Simulation summary

HSE06 hybrid DFT gives a (001) slab of silver fluoride (Ag₂F₅) (P-1, triclinic) (outermost layer F, subsurface F and F, from the bulk band edges) an E_vac − E_VBM of 10.25 eV.

r²SCAN+rVV10 predicts that a (0001) slab of indium selenide (In₃Se₄) (R-3m, rhombohedral) (outermost layer Se, subsurface In) has a Δz of surface Se (positive away from the slab center) of 0.01 angstrom.

r²SCAN+rVV10 with HSE06 band edges gives fluorine substituting for tellurium (F_Te) in silver magnesium aluminum telluride (AgMg₂AlTe₄) (I-42m, tetragonal) (in the growth that favours it most) a defect formation energy ΔH_D,q (q = +1, E_F = E_V) of 0.97 eV, a defect formation energy ΔH_D,q (q = 0, E_F = E_V) of 2.69 eV, a defect formation energy ΔH_D,q (q = -1, E_F = E_V) of 3.78 eV, a defect formation energy ΔH_D,q (q = -2, E_F = E_V) of 6.76 eV and a defect formation energy ΔH_D,q (q = -3, E_F = E_V) of 10.00 eV.

r2SCAN meta-GGA gives Cu2Nb8O21 (C2/m) a calculated min. direct gap of 1.06 eV.